Calculated properties

| compound | symmetry | case | functional | remark | result |
|---|---|---|---|---|---|
| corundum (Al2O3) | - | La–vacancy complex (La_Al–V_O), charge 0, atom: O with 3 Al at 1.83 to 1.92 Å and 1 La at 2.58 Å, 2.6 Å from the defect | r2SCAN | the vacancy's electrons may be shared out unevenly | net Bader charge on O in the ground state -1.63 e; Δq_Bader(O) relative to the pristine bulk 0.04 e |
| an isolated pair of neutral Cl and Rh atoms | - | lowest electronic state found, head-on collision, by centre-of-mass energy | scalar-relativistic MP2 | not checked against measurements | closest-approach distance at 1000 eV 0.557 Å; closest-approach distance at 3000 eV 0.3815 Å |
| the gas-phase dissociation TeOCl2 → TeCl2 + O | - | - | CCSD(T)//ωB97X-D3(BJ) | not checked against measurements | bond strength (BDE, 0 K) 3.77 eV |
| Sr4Ti3O10 member of the Ruddlesden-Popper homologous series | - | (001) film at +3% biaxial strain, space group Aea2, the ideal Ruddlesden-Popper cell's axes a ≤ b | PBEsol on r²SCAN+rVV10 geometries | not checked against measurements; the Ruddlesden-Popper cell can't hold tilts that may lower it | a-axis Born effective charge averaged over the Sr atoms 2.49 e; mean Born effective charge Z*_bb of Sr 2.49 e; site-averaged BEC of Sr along c 2.64 e; a-axis Born effective charge averaged over the Ti atoms 5.95 e; mean Born effective charge Z*_bb of Ti 5.95 e; site-averaged BEC of Ti along c 6.12 e |
| single Ir adatom on bare bixbyite In2O3(111) | - | including any reaction with the surface | PBEsol | the same calculation in r2SCAN+rVV10 missed its lab check; it reacts with the surface, and a lower structure may well be missing | binding energy relative to the free atom (positive = bound) 5.43 eV |
| Sn-doped polar orthorhombic HfO2 (Pca2₁) with Sn on 6.25% of cation sites | - | (001) film at -2% biaxial strain, one quasi-random Hf30Sn2O64 cell | HSE06 on r²SCAN+rVV10 geometries | not checked against measurements | calculated bandgap energy (counting any defect levels) 5.73 eV |
| conversion of the ring species cyclo[CH(CH2CH3)CH2CH2CH2CH2]* to cyclo[C(CH2CH3)CH2CH2CH2CH2]* with release of H* onto Rh(111) | - | - | optB88-vdW//rev-vdW-DF2 | the same calculation in rev-vdW-DF2 missed its lab check | energy barrier for the surface reaction from the adsorbed initial state 0.97 eV; saddle-point energy with respect to the gaseous reactant -0.03 eV |
| clean (0001) surface of ruthenium | - | reaction [C2H2N3]H* + HfCl4 → [C2H2N3]HfCl3* + HCl at a full inhibitor layer of 1,2,4-triazole (bound by triazole → C2H3N3*; 3.8 per nm²), 1.57 nm² cell | r²SCAN+rVV10 | not checked against measurements | reaction energy including product desorption, relative to the separated reactants -0.86 eV |
| a-In-Zn-O (In:Zn = 5:1) containing an H_i defect | - | - | HSE06 | a learned potential made the glass; not checked against measurements | standard deviation over sites of the lowest single-hop barrier for proton transfer to another O, charge +1 0.29 eV |
| amorphous HfO2 surface with an F coverage of 6.7 nm⁻² | - | reaction Hf(Me2amd)2* + F* + H(Me2amd)(g) → Hf(Me2amd)3* + HF(g) (Me2amd = N,N'-dimethylacetamidinate) at a top Hf atom (originally bonded to 5 F and 1 O), 1.19 nm² cell | r²SCAN+rVV10 | not checked against measurements; a state may be metastable; crowded by its periodic images; one patch of a glass that a learned potential made; the surface is metastable, as it has a lower form | energy change on ligand uptake 0.16 eV |
| gas-phase dissociative ionization e⁻ + EtNH2 → NH2CH2CH2 + H⁺ + 2 e⁻ | - | parent molecule: ethylamine | ωB97M-V//ωB97X-D3(BJ) | - | thermochemical threshold at 0 K 17.75 eV |
| gas-phase dissociative ionization e⁻ + Mo(acac)2 → Mo(acac) + acac⁺ (rearranged) + 2 e⁻ | - | acac: acetylacetonato | B2GP-PLYP-D3(BJ)//ωB97X-D3(BJ) | not checked against measurements; a ground state's spin is unsure | thermochemical threshold at 0 K 14.07 eV |
| an isolated pair of neutral Ru and Xe atoms | - | lowest electronic state found, relative to the separate atoms | scalar-relativistic Hartree-Fock | not checked against measurements | interaction energy ΔE_int at 0.8 Å 676.4 eV; interaction energy ΔE_int at 0.9 Å 431.8 eV; interaction energy ΔE_int at 1 Å 283.1 eV; interaction energy ΔE_int at 1.1 Å 186.8 eV; interaction energy ΔE_int at 1.2 Å 124.5 eV; interaction energy ΔE_int at 1.3 Å 83.93 eV |
| polar orthorhombic ZrO2 | - | substitutional Li on the Zr site | HSE06 | - | distance between Li and its nearest neighbor O in the -3 charge state 2.02 Å; displacement of Li from the lattice site in charge state -3 0.33 Å |
| C_S in freestanding 1L WS2 (2H phase, biaxial strain ε = +4%) | - | - | rev-vdW-DF2 | - | preferred charge state when the Fermi level lies at the middle of the band gap 0.00 e |
| gas-phase dissociative electron attachment e⁻ + AlCl(OtBu) → AlCl⁻ + OtBu | - | - | r²SCAN-D4//ωB97X-D3(BJ) | not checked against measurements | thermochemical threshold at 0 K 2.72 eV |
| Al on Hf's site in a stack of amorphous HfO2 and amorphous SiO2 between TiN(001) electrodes with 1.7 more O per nm² | - | 2.4 Å from the electrode's outer plane at interface 1 (with the amorphous HfO2), at a site bonded to 1 N + 6 O, 8.6×10¹³ per cm² | r2SCAN | one site in one model; only its sign was checked against measurements | electron barrier shift (positive for an increase in effective work function) 0.21 eV |
| AlN(0001), with three F for every four top Al atoms | - | etch step *AlF + HF(g) → *AlF-F + H (on 1 N) (HF splitting its H-F bond), at a site with one N that starts bonded to Al at 1.91, Al at 1.91, Al at 1.91 and Al at 1.91 Å, 1.00 nm² cell | r²SCAN+rVV10 | the polar slab has an unscreened field | Al–F distance of the newly created bond at the product geometry 1.67 Å |
| gaseous bis(tert-butylamino)silane (SiH2(NHtBu)2) | - | C atom (bonded to 3 H and C; one of 6 alike), isolated molecule | r²SCAN ΔSCF on r²SCAN+rVV10 geometries | - | carbon 1s ionisation energy referred to the vacuum level and calibrated against one measured line 290.15 eV; XPS chemical shift of C 1s vs. C bonded to 4 H in CH4(g) -0.69 eV; C 1s BE shift, initial-state part (reference: C bonded to 4 H in gas-phase CH4) 0.16 eV; final-state contribution to the C 1s core-level shift relative to C bonded to 4 H in gas-phase CH4 -0.85 eV |
| gas-phase reaction [Sn(OMe)4]2 → 2 Sn(OMe)4 | - | - | ωB97M(2)//PBE0-D3(BJ) | not checked against measurements | enthalpy of dissociation at 298 K 149.4 kJ/mol |
| monoclinic ScAl7N8 | Cm | Mo at an interstitial site, an ordered alloy, with the pure elements as reservoirs | HSE06 | a lower state may be missing; a hybrid suits this metal reservoir poorly; not checked against measurements | defect formation energy ΔH_D,q (q = 0, E_F = E_V) 8.07 eV |
| a-LaAlO3 | - | - | DD-PBE0 on r²SCAN+rVV10 cells | a learned potential made the glass | calculated tail-to-tail band gap 6.30 eV |
| surface reaction CHNH2_ads → NH2_ads + CH_ads over W(110) | - | - | optB88-vdW//rev-vdW-DF2 | not checked against measurements | ΔE of reaction with adsorbates at infinite separation -1.57 eV |
| reaction of adsorbed Al(C2H5)3 with adsorbed TiF4 to give adsorbed Al(C2H5)3F and adsorbed TiF3 on Al-terminated γ-TiAl(110) | - | - | harmonic transition-state theory on RPBE//rev-vdW-DF2 | only an estimate, as no saddle converged | lg(k_f/s⁻¹) at 200 °C, site-normalised, unit coverages 5.6; lg(k_f/s⁻¹) at 300 °C, site-normalised, unit coverages 7.0; lg(k_f/s⁻¹) at 400 °C, site-normalised, unit coverages 7.9 |